Computed values

At the DFT (PBEsol) level, BiMg3 in Pm-3m shows a density of 4.928 g/cm³, a mean distance to the nearest neighbour of 3.226 Å, a lattice constant a of 4.563 Å and a mean distance from the Bi site to its 12 nearest neighbours of 3.226 Å.

At the rVV10 level, CuO (copper(II) oxide) in Cmce shows a density of 6.132 g/cm³, a mean distance to the nearest neighbour of 1.989 Å, a lattice constant a of 3.936 Å, a lattice constant b of 5.492 Å, a lattice constant c of 7.972 Å and a mean distance from the Cu site to its 4 nearest neighbours of 1.997 Å. When CuO (tenorite, C2/c) is measured, the density is 6.5 g/cm³.

According to DFT (PBE), CHf4O3 in Pmmm has a density of 13.32 g/cm³, a mean distance to the nearest neighbour of 2.257 Å, a lattice constant a of 3.210 Å, a lattice constant b of 4.556 Å, a lattice constant c of 6.597 Å and a mean distance from the O site to its 6 nearest neighbours of 2.308 Å.

At the PBE+D3(BJ) level, O4P4SeTe in C2/m shows a density of 3.392 g/cm³, a mean distance to the nearest neighbour of 1.729 Å, a lattice constant a of 14.71 Å, a lattice constant b of 3.813 Å, a lattice constant c of 8.161 Å and a β of the conventional cell of 122.5 °.